Relaxed structures from a DFT study of the reaction O-H* + Ni(EtCp)2 → O-Ni(EtCp)* + EtCpH (first ligand exchange) on α-cristobalite SiO2(101) with 4.9 single silanols per nm²

They can include metastable forms and reference structures, such as a clean host or a free molecule. Learned potentials proposed many of the starting structures, and made any amorphous part.

A slab (C7H24NiO64Si32, net moment 2 μB), relaxed in r2SCAN+rVV10 with the first 40 atoms held:
128
Lattice="12.8567 0 0 -2.0524 12.6918 0 0 0 27.5" pbc="T T F"
H 7.08 2.814 6
H 3.353 5.987 6
H -0.375 9.16 6
H 8.755 12.333 6
H 1.73 0.184 6.474
H 10.859 3.357 6.474
H 7.132 6.53 6.474
H 3.405 9.703 6.474
O 5.86 1.102 7.332
O 2.133 4.275 7.332
O 11.262 7.448 7.332
O 7.535 10.621 7.332
Si 6.589 2.542 7.355
Si 2.862 5.715 7.355
Si -0.866 8.888 7.355
Si 8.264 12.061 7.355
Si 2.254 0.295 7.843
O 9.267 0.518 7.773
Si 11.383 3.467 7.843
O 5.539 3.691 7.773
Si 7.656 6.64 7.843
O 1.812 6.864 7.773
Si 3.929 9.813 7.843
O 10.941 10.037 7.773
O 0 2.816 7.898
O 9.129 5.989 7.898
O 5.402 9.162 7.898
O 1.675 12.335 7.898
Si 5.232 0.017 8.345
O 2.383 1.84 8.29
Si 1.505 3.19 8.345
O 11.512 5.013 8.29
Si 10.634 6.363 8.345
O 7.785 8.186 8.29
Si 6.907 9.536 8.345
O 4.058 11.358 8.29
O 7.806 2.577 8.414
O 4.078 5.75 8.414
O 0.351 8.923 8.414
O 9.481 12.096 8.414
Si 9.105 1.72 8.853
O 10.406 2.676 8.864
Si 5.377 4.889 8.854
O 6.679 5.847 8.864
Si 1.652 8.068 8.857
O 2.957 9.018 8.862
Si 10.78 11.238 8.852
O -0.777 12.196 8.862
O 5.277 0.682 9.805
O 1.517 3.821 9.832
O 10.649 6.999 9.827
O 6.908 10.168 9.831
O 5.179 4.305 10.348
O 10.575 10.665 10.347
O 8.917 1.149 10.356
O 1.471 7.523 10.37
O 1.712 11.696 11.126
Si 4.543 0.417 11.211
O 9.158 5.359 11.241
O 0.005 2.206 11.255
Si 0.839 3.597 11.274
Si 9.959 6.768 11.26
O 5.452 8.521 11.276
Si 6.236 9.938 11.275
O 3.525 1.635 11.502
O -0.14 4.84 11.603
O 8.948 7.986 11.582
O 5.219 11.149 11.612
Si 9.365 1.372 11.897
Si 5.616 4.508 11.895
Si 1.905 7.779 11.914
Si 11.058 10.889 11.879
O -0.329 10.295 12.124
O 10.827 0.764 12.186
O 7.099 3.931 12.163
O 3.364 7.156 12.219
O -1.704 12.46 12.242
O 5.699 0.461 12.349
O 9.474 2.939 12.267
O 5.709 6.076 12.263
O 2.02 9.338 12.294
Si 12.38 1.145 12.39
O 1.986 3.572 12.417
Si 8.644 4.319 12.382
O 11.108 6.785 12.4
Si 4.927 7.478 12.411
O 7.4 9.969 12.402
Si 1.214 10.754 12.376
Si 3.31 2.682 12.72
Si -0.402 5.955 12.748
Si 8.73 9.107 12.733
Si 4.959 12.306 12.713
O 8.294 0.588 12.832
O 4.569 3.699 12.829
O 0.836 6.99 12.848
O 9.998 10.103 12.826
O 1.509 11.565 13.713
O 8.884 5.011 13.841
O -0.219 1.807 13.857
O 5.219 8.121 13.882
H 3.243 0.893 14.051
O 3.014 1.841 14.081
H 0.695 1.752 14.173
H 9.792 4.965 14.172
O -0.737 5.231 14.17
H 6.148 8.106 14.154
O 8.398 8.373 14.154
O 4.593 11.603 14.163
H -0.336 4.371 14.337
H 8.753 7.486 14.284
H 5.19 10.907 14.462
H 0.014 8.808 14.725
Ni 2.622 10.918 15.086
H 2.618 8.058 15.204
H -0.763 11.162 15.231
H 10.812 9.965 15.442
C 2.537 8.931 15.835
C -0.051 9.187 15.751
C -1.083 10.304 15.827
C 1.32 9.582 16.203
H 4.666 9.356 16.343
H -0.384 8.334 16.355
C 3.625 9.627 16.435
H -1.233 10.638 16.856
C 1.674 10.709 16.992
C 3.098 10.738 17.138
H 0.99 11.445 17.386
H 3.663 11.476 17.686

A slab (C7H24NiO64Si32, net moment 2 μB), relaxed in r2SCAN+rVV10 with the first 40 atoms held:
128
Lattice="12.8567 0 0 -2.0524 12.6918 0 0 0 27.5" pbc="T T F"
H 7.08 2.814 6
H 3.353 5.987 6
H -0.375 9.16 6
H 8.755 12.333 6
H 1.73 0.184 6.474
H 10.859 3.357 6.474
H 7.132 6.53 6.474
H 3.405 9.703 6.474
O 5.86 1.102 7.332
O 2.133 4.275 7.332
O 11.262 7.448 7.332
O 7.535 10.621 7.332
Si 6.589 2.542 7.355
Si 2.862 5.715 7.355
Si -0.866 8.888 7.355
Si 8.264 12.061 7.355
Si 2.254 0.294 7.843
O 9.266 0.518 7.774
Si 11.383 3.467 7.843
O 5.539 3.691 7.774
Si 7.656 6.64 7.843
O 1.812 6.864 7.774
Si 3.929 9.813 7.843
O 10.942 10.037 7.774
O 0 2.816 7.898
O 9.129 5.989 7.898
O 5.402 9.162 7.898
O 1.675 12.335 7.898
Si 5.232 0.017 8.345
O 2.383 1.84 8.29
Si 1.505 3.19 8.345
O 11.512 5.013 8.29
Si 10.634 6.363 8.345
O 7.785 8.186 8.29
Si 6.907 9.536 8.345
O 4.058 11.358 8.29
O 7.806 2.577 8.414
O 4.078 5.75 8.414
O 0.351 8.923 8.414
O 9.48 12.096 8.414
Si 9.105 1.719 8.853
O 10.407 2.675 8.864
Si 5.376 4.89 8.855
O 6.679 5.847 8.865
Si 1.652 8.068 8.858
O 2.957 9.018 8.862
Si 10.78 11.238 8.852
O -0.778 12.196 8.863
O 5.278 0.683 9.805
O 1.517 3.821 9.832
O 10.649 7 9.827
O 6.908 10.168 9.832
O 5.178 4.306 10.349
O 10.575 10.664 10.347
O 8.919 1.15 10.357
O 1.471 7.525 10.371
O 1.714 11.696 11.125
Si 4.543 0.418 11.21
O 9.157 5.36 11.24
O 0.006 2.206 11.258
Si 0.84 3.597 11.275
Si 9.959 6.768 11.26
O 5.452 8.522 11.279
Si 6.236 9.939 11.276
O 3.525 1.636 11.502
O -0.14 4.84 11.603
O 8.948 7.987 11.582
O 5.221 11.151 11.612
Si 9.366 1.374 11.898
Si 5.616 4.509 11.895
Si 1.906 7.78 11.915
Si 11.059 10.888 11.878
O -0.327 10.294 12.122
O 10.829 0.766 12.189
O 7.099 3.931 12.162
O 3.364 7.156 12.219
O -1.704 12.459 12.24
O 5.7 0.464 12.348
O 9.475 2.941 12.267
O 5.709 6.077 12.264
O 2.021 9.339 12.296
Si 12.382 1.144 12.392
O 1.987 3.573 12.417
Si 8.644 4.32 12.381
O 11.107 6.783 12.4
Si 4.927 7.479 12.413
O 7.401 9.971 12.402
Si 1.215 10.755 12.376
Si 3.31 2.683 12.72
Si -0.402 5.955 12.748
Si 8.731 9.107 12.733
Si 4.96 12.308 12.712
O 8.295 0.59 12.833
O 4.57 3.7 12.829
O 0.836 6.991 12.848
O 9.999 10.102 12.826
O 1.509 11.568 13.712
O 8.882 5.012 13.841
O -0.214 1.8 13.862
O 5.217 8.121 13.884
H 3.242 0.893 14.051
O 3.013 1.842 14.081
H 0.701 1.749 14.173
H 9.789 4.966 14.173
O -0.735 5.229 14.17
H 6.145 8.106 14.158
O 8.397 8.374 14.154
O 4.595 11.607 14.162
H -0.335 4.369 14.335
H 8.752 7.487 14.284
H 5.194 10.915 14.464
H 0.046 8.812 14.708
Ni 2.628 10.932 15.086
H 2.662 8.074 15.223
H -0.782 11.138 15.231
H 10.818 9.917 15.457
C -0.027 9.175 15.739
C 2.563 8.95 15.848
C -1.078 10.273 15.829
C 1.335 9.59 16.199
H -0.344 8.308 16.331
H 4.683 9.404 16.374
C 3.637 9.662 16.454
H -1.221 10.605 16.86
C 1.669 10.727 16.982
C 3.091 10.775 17.14
H 0.973 11.459 17.362
H 3.643 11.525 17.685

A slab (C7H24NiO64Si32, net moment 2 μB), relaxed in r2SCAN+rVV10 with the first 40 atoms held:
128
Lattice="12.8567 0 0 -2.0524 12.6918 0 0 0 27.5" pbc="T T F"
H 7.08 2.814 6
H 3.353 5.987 6
H -0.375 9.16 6
H 8.755 12.333 6
H 1.73 0.184 6.474
H 10.859 3.357 6.474
H 7.132 6.53 6.474
H 3.405 9.703 6.474
O 5.86 1.102 7.332
O 2.133 4.275 7.332
O 11.262 7.448 7.332
O 7.535 10.621 7.332
Si 6.589 2.542 7.355
Si 2.862 5.715 7.355
Si -0.866 8.888 7.355
Si 8.264 12.061 7.355
Si 2.254 0.294 7.843
O 9.266 0.518 7.774
Si 11.383 3.467 7.843
O 5.539 3.691 7.774
Si 7.656 6.64 7.843
O 1.812 6.864 7.774
Si 3.929 9.813 7.843
O 10.942 10.037 7.774
O 0 2.816 7.898
O 9.129 5.989 7.898
O 5.402 9.162 7.898
O 1.675 12.335 7.898
Si 5.232 0.017 8.345
O 2.383 1.84 8.29
Si 1.505 3.19 8.345
O 11.512 5.013 8.29
Si 10.634 6.363 8.345
O 7.785 8.186 8.29
Si 6.907 9.536 8.345
O 4.058 11.358 8.29
O 7.806 2.577 8.414
O 4.078 5.75 8.414
O 0.351 8.923 8.414
O 9.48 12.096 8.414
Si 9.105 1.718 8.849
O 10.406 2.675 8.864
Si 5.376 4.892 8.856
O 6.681 5.845 8.865
Si 1.648 8.066 8.852
O 2.954 9.017 8.865
Si 10.782 11.24 8.852
O -0.774 12.196 8.863
O 5.271 0.67 9.814
O 1.542 3.827 9.826
O 10.631 6.987 9.834
O 6.919 10.166 9.83
O 8.916 1.122 10.337
O 5.176 4.333 10.361
O 1.425 7.506 10.351
O 10.61 10.678 10.356
Si 4.61 0.388 11.249
O 0.055 2.175 11.22
O 1.8 11.646 11.202
Si 0.865 3.577 11.262
O 9.189 5.364 11.319
Si 9.989 6.774 11.299
O 5.496 8.494 11.278
Si 6.276 9.917 11.286
O 3.558 1.57 11.582
O -0.137 4.792 11.601
O 8.998 7.998 11.646
O 5.237 11.105 11.635
Si 9.389 1.337 11.868
Si 5.646 4.507 11.903
Si 1.935 7.682 11.877
Si -1.76 10.899 11.886
O 3.405 7.046 12.045
O 10.865 0.734 12.123
O 7.116 3.882 12.127
O -0.287 10.289 12.132
O 9.502 2.907 12.229
O 5.753 6.059 12.337
O 2.075 9.242 12.291
O -1.64 12.469 12.26
O 5.761 0.42 12.376
Si 12.404 1.135 12.359
O 2.016 3.55 12.402
Si 8.658 4.275 12.398
O 11.176 6.776 12.396
Si 4.933 7.447 12.385
O 7.443 9.947 12.4
Si 1.266 10.637 12.359
Si 3.341 2.682 12.739
O 8.347 0.556 12.823
O 4.605 3.686 12.838
Si -0.37 5.905 12.757
O 0.902 6.901 12.846
Si 8.787 9.132 12.795
O 10.05 10.139 12.844
Si 5.022 12.236 12.782
O -0.252 1.835 13.825
O 1.511 11.364 13.806
O 8.797 4.844 13.911
O 5.151 8.066 13.873
H 4.946 8.996 14.027
H 2.429 11.33 14.118
H 3.262 0.978 14.171
H 0.651 1.8 14.171
O 3.039 1.919 14.152
H -0.444 4.234 14.235
H 9.675 5.11 14.21
O -0.691 5.163 14.17
O 4.737 11.539 14.203
O 8.647 8.491 14.272
H 7.837 8.007 14.457
H 9.502 2.072 14.786
H 6.868 2.669 14.847
C 6.92 2.041 15.725
Ni 4.813 12.603 15.663
C 9.513 1.804 15.843
H 10.13 0.907 15.94
C 8.119 1.517 16.294
H 4.772 1.758 16.259
H 11.145 3.158 16.291
C 5.81 1.551 16.469
H 9.539 3.859 16.544
C 10.134 2.95 16.647
C 7.735 0.689 17.393
C 6.315 0.713 17.504
H 10.191 2.702 17.708
H 8.412 0.127 18.019
H 5.724 0.173 18.228
